Calculated properties

compound; system; functional; remark; dissociation energy at 0 K [eV]
gas-phase dissociation RhF6⁺ (in loosely held pieces) → RhF5 + F⁺; -; ωB97M-V//ωB97X-D3(BJ); "not checked against measurements; far from the other functionals"; 5.67
gas-phase dissociation MoO2(Me-amd)⁻ → MoO2⁻ + Me-amd; Me-amd: N,N'-dimethylacetamidinato; ωB97M-V//ωB97X-D3(BJ); not checked against measurements; 4.10
gas-phase dissociation GaBr3(CO)⁻ → GaBr2(CO)⁻ (as loosely held pieces) + Br; -; ωB97M-V//ωB97X-D3(BJ); not checked against measurements; 2.25
the gas-phase dissociation W(tBu)F5⁻ → W(tBu)F4⁻ + F; -; ωB97M-V//ωB97X-D3(BJ); not checked against measurements; 5.05
gas-phase dissociation GaH2(NHtBu)⁺ → GaH(NHtBu) + H⁺; -; ωB97M-V//ωB97X-D3(BJ); not checked against measurements; 8.79
TaOBr⁻ formation by gas-phase elimination of atomic Br from TaOBr2⁻; -; ωB97M-V//ωB97X-D3(BJ); "not checked against measurements; includes a large, rough spin-orbit shift"; 4.56
the gas-phase dissociation Pd(CO)⁺ → Pd + CO⁺; -; ωB97M-V//ωB97X-D3(BJ); not checked against measurements; 7.39
the gas-phase dissociation MoO2(OEt)⁻ → MoO(OEt)⁻ + O; -; ωB97M-V//ωB97X-D3(BJ); not checked against measurements; 7.06
gas-phase dissociation SiMe3(NEt2)⁺ → SiMe2(NEt2)⁺ + CH3; -; ωB97M-V//ωB97X-D3(BJ); not checked against measurements; 1.76
gas-phase dissociation CH2FCF3⁻ (much stretched) → CF3CH2 + F⁻; parent molecule: 1,1,1,2-tetrafluoroethane; ωB97M-V//ωB97X-D3(BJ); "not checked against measurements; the ion is at best metastable"; 0.81
gas-phase dissociation AuCl(CNMe)⁻ → Au(CNMe)⁻ (as loosely held pieces) + Cl; CNMe: methyl isocyanide; ωB97M-V//ωB97X-D3(BJ); "not checked against measurements; unsure, as CCSD(T) disagrees"; 3.77
gas-phase dissociation c-C5HF7⁻ → C5F7 (SMILES FC1=[C]C(F)(F)C(F)(F)C1(F)F) + H⁻; parent molecule: 1,3,3,4,4,5,5-heptafluorocyclopentene; ωB97M-V//ωB97X-D3(BJ); not checked against measurements; 4.97
gas-phase dissociation Sn(hmds)⁺ → Sn + hmds⁺ (rearranged); hmds: bis(trimethylsilyl)amido; ωB97M-V//ωB97X-D3(BJ); "not checked against measurements; an atom's spin-orbit lowering may be too small"; 3.06
gas-phase dissociation InMe2Et⁻ → InMe2 + C2H5⁻; -; ωB97M-V//ωB97X-D3(BJ); not checked against measurements; 2.97
the gas-phase dissociation tBuSH⁻ (in loosely held pieces) → tBu⁻ + SH; parent molecule: tert-butanethiol; ωB97M-V//ωB97X-D3(BJ); "not checked against measurements; the ion is at best metastable"; 2.68
loss of CO⁺ from gaseous Fe(C4H6)(CO)⁺ to leave neutral Fe(C4H6); ligand: butadiene; ωB97M-V//ωB97X-D3(BJ); not checked against measurements; 9.31
gas-phase dissociation MoCl4(NCMe)2⁺ → MoCl4(NCMe)⁺ + MeCN; NCMe: acetonitrile; ωB97M-V//ωB97X-D3(BJ); not checked against measurements; 1.22
the gas-phase dissociation InH2Me⁻ → InHMe + H⁻; -; ωB97M-V//ωB97X-D3(BJ); not checked against measurements; 2.67
gas-phase dissociation Ir(C5Me5)(C2H4)2⁺ → Ir(C2H4)2 + C5Me5⁺; -; ωB97M-V//ωB97X-D3(BJ); not checked against measurements; 4.27
gas-phase dissociation Zn(OMe)2⁻ → Zn(OMe) + OCH3⁻; -; ωB97M-V//ωB97X-D3(BJ); not checked against measurements; 2.43
the gas-phase dissociation HfF4(PH3)⁻ → HfF3(PH3)⁻ (as loosely held pieces) + F; -; ωB97M-V//ωB97X-D3(BJ); not checked against measurements; 6.13
the gas-phase dissociation GaH2(NH2)⁻ → GaH2 + NH2⁻; -; ωB97M-V//ωB97X-D3(BJ); "not checked against measurements; the ion is at best metastable"; 3.11
gas-phase dissociation AlMe2(StBu)⁺ → AlMe2 + StBu⁺ (rearranged); -; ωB97M-V//ωB97X-D3(BJ); not checked against measurements; 2.12
the gas-phase dissociation AlH(NCO)⁻ → AlH⁻ + NCO; -; ωB97M-V//ωB97X-D3(BJ); not checked against measurements; 5.28